Computed values

We ran r²SCAN on FeAl3 (space group P42/mnm) and found that its shear elastic modulus is 82.2 GPa, its Young modulus is 201 GPa, its Poisson's ratio ν is 0.22, its crystallographic density D_x is 3.73 g/cm³, its bulk modulus (K) is 119 GPa and its universal elastic anisotropy (A_U) is 0.90. As measured, FeAl3 (C2/m) has a Young's modulus of 130 GPa. As measured, FeAl3 (monoclinic, C2/m) has a density of 3.95 g/cm³.
When orthorhombic La5NiGe2 (space group Pbam, no. 55) is calculated with r²SCAN, the magnitude of e²qQ/h at the Ge site is 18.5 MHz and the highest zero-field quadrupole resonance frequency of the Ge nuclei is 2.96 MHz.
We ran r²SCAN on trigonal NiScIO6 (space group P-31c, no. 163) and found that its m_h* (ab plane) is 5.6 m_e and its c-axis hole mass m_h,c is 2.8 m_e.
We ran r2SCAN+rVV10 on C16H10F2N2 (space group P21/c) and found that its ⟨q_Bader⟩(C) is 0.20 e, its ⟨q_Bader⟩(H) is 0.08 e, its ⟨q_Bader⟩(N) is -1.27 e and its ⟨q_Bader⟩(F) is -0.70 e.
When cubic CaLu2O4 (space group Fd-3m, no. 227) is calculated with r2SCAN shifted to the HSE06 gap, the zero-frequency electronic refractive index is 1.86, the high-frequency relative permittivity is 3.45, the optical constant n at 589 nm is 1.89, the constringence is 44, the optical absorption edge at 1 μm⁻¹ (direct transitions only) is 5.54 eV and the calculated onset–gap separation (E_onset − E_gap) is 0.10 eV.
When tetragonal HfNb2Pd9 (space group I4/mmm, no. 139) is calculated with r²SCAN, the formation energy is -0.57 eV per atom.
When tetragonal TiNi2In5 (space group I4/mmm, no. 139) is calculated with r²SCAN, the ⟨q_Bader⟩(Ti) is 1.05 e, the ⟨q_Bader⟩(Ni) is -0.38 e and the ⟨q_Bader⟩(In) is -0.06 e.
We ran HSE on AcO(NO3) (space group Pmmn) and found that its calculated minimum direct energy gap is 4.05 eV, its calculated E_g (with SOC) is 3.99 eV and its calculated direct band gap with SOC is 4.02 eV.
When tetragonal La12ScMg3 (space group P4/mmm, no. 123) is calculated with r²SCAN, the shortest La–La distance is 3.63 Å, the closest La–Mg contact distance is 3.64 Å and the closest La–Sc contact distance is 3.65 Å.
When AgCrO4 (space group C2/m) is calculated with r2SCAN+rVV10, the effective electron mass in the b direction is 1.5 m_e, the electron m* at 23° relative to [101] is 6.3 m_e and the electron m* at 19° relative to [10−1] is 31 m_e.
We ran r²SCAN on Cu2O(SO4) (space group Pnnm) and found that its E_hull is 60 meV per atom, its cohesive energy is 4.17 eV per atom and its crystallographic density D_x is 3.86 g/cm³. In the lab, Cu2O(SO4) (dolerophanite, C2/m) shows a density of 4.171 g/cm³ (298 K, X-ray diffraction).
When LiV3Co4Sb4 (space group I-42m) is calculated with r²SCAN, the number of electrons in occupied 3d states per V atom is 3.9, the normalized first moment of the occupied V 3d projected density of states about the VBM is -1.64 eV, the number of electrons in occupied 3d states per Co atom is 8.0, the normalized first moment of the occupied Co 3d projected density of states about the VBM is -1.64 eV, the number of electrons in occupied 5s states per Sb atom is 1.6 and the normalized first moment of the occupied Sb 5s projected density of states about the VBM is -9.98 eV.